DFT results

## MgAu2Ga (Fm-3m, No. 225)
PET-OMat-S (machine-learned potential) results
bulk modulus: 81 GPa

## Ba4Pt (Pm-3m, No. 221)
HISS results
Poisson's ratio (Hill average): 0.249
longitudinal speed of sound in a polycrystal: 2.566 km/s
transverse speed of sound in a polycrystal: 1.483 km/s
elastic Debye temperature: 130.3 K